{"formula": "RbCdAs", "sg": "No. 129", "xc": "hybrid DFT (HSE06)", "computed band-gap energy [eV]": 0.87}